Simulation summary

hybrid DFT (HSE06) run on cubic Ca4Ir (space group #221), Vac_Ca^× defect (2-fold site), Ca-rich case, periodic cell with 40 atoms (remark: doubtful: it includes the strain energy of another functional's geometry) finished: E_f = -0.25 eV
hybrid DFT (HSE06) run on orthorhombic MnFe6Ga6 (space group #71), Mn_Ga^× defect (6-fold site), 26-atom simulation cell finished: DOS near EF (about ±0.4 eV) = 0.300 states/eV per atom, near-EF spin polarization = -30.18 %, total spin moment ms of the cell = 41.45 μ_B, maximum site-projected spin moment = 4.111 μ_B